Computed values

OFR2 predicts that BiSn$_{3}$Sc$_{2}$ in I4$_{1}$/amd, #141 has a near-Fermi-level density of states (DOS, window half-width ≈ 0.4 eV) of 0.469 states/eV per atom.
r2SCAN predicts that Ga substituting for Ge in CuSc$_{3}$Mg$_{3}$Ge$_{2}$ in P31m, #157 (1 in every 6 substituted) has a near-Fermi-level density of states (DOS, window half-width ≈ 0.4 eV) of 0.368 states/eV per atom.
WC predicts that D019 Ti3In in P63/mmc has a near-Fermi-level density of states (DOS, window half-width ≈ 0.4 eV) of 1.297 states/eV per atom.
r2SCAN gives neutral interstitial He in Cu$_{2}$ScO$_{4}$ in I4$_{1}$/a, #88 (28-atom supercell) a near-Fermi-level density of states (DOS, window half-width ≈ 0.4 eV) of 0.216 states/eV per atom, a spin polarization near E$_{F}$ of 77.71 %, a total spin magnetic moment of the cell of 4 Bohr magnetons and a maximum local spin moment of 0.530 Bohr magnetons.